Computed values

formula & symmetry & system & functional & remark & ΔE$_{sub}$ [eV] \\
\hline
EuFe$_{2}$Si$_{2}$ & I4/mmm, No. 139 & $\mathrm{Cr_{Fe}}$ center, 1 in 10 & MACE-MPA-0 (machine-learned potential) & - & 0.76 \\
Pt$_{9}$CuSn$_{2}$ & P4/mmm, No. 123 & $\mathrm{Ir_{Pt}}$ center (site 4 of 4), 1 in 18 & r²SCAN & - & 0.67 \\
theta-Al$_{2}$O$_{3}$ & - & $\mathrm{Cr_{Al}}$ center (6-fold site), 1 in 12 & PBEsol & - & 2.99 \\
AgAuGa2Se4 & I-4 & Na substituting for Ag, 1 in 5 & PET-OMat-S (machine-learned potential) & - & -1.48 \\
D019 Ti$_{3}$Sn & P6$_{3}$/mmc, No. 194 & $\mathrm{Ga_{Sn}}$ center, 1 in 6 & PBEsol & - & 0.10 \\
Cd4SSe3 & Pmm2 & As substituting for S, 1 in 4 & PBEsol & - & 2.16 \\
ScZr$_{4}$In & C2/m, No. 12 & $\mathrm{Nb_{Sc}}$ center, 1 in 6 & LDA & doubtful: it includes the strain energy of another functional's geometry & 0.59 \\
Au$_{4}$Cu$_{5}$ & I4/mmm, No. 139 & $\mathrm{Zn_{Cu}}$ center (next to 6 Au and 6 Cu), 1 in 15 & PBEsol & - & -0.45 \\
CrHfAs$_{2}$ & P$\bar{3}$m1, No. 164 & substitutional vanadium on the hafnium site, 1 in 8 & PBEsol & - & 1.44 \\
ordered Mg$_{0.75}$Cd$_{0.125}$Zn$_{0.125}$S & P4/mmm, No. 123 & $\mathrm{Bi_{S}}$ center (next to 6 Mg), 1 in 16 & PBEsol & - & 4.64 \\
Ti$_{4}$NbAl$_{11}$ & P4mm, No. 99 & $\mathrm{Hf_{Nb}}$ center, 1 in 4 & r²SCAN & - & 0.26 \\
chalcopyrite CdGeAs$_{2}$ & I$\bar{4}$2d, No. 122 & $\mathrm{W_{Ge}}$ center, 1 in 8 & HSE06 & doubtful: it includes the strain energy of another functional's geometry & 2.23 \\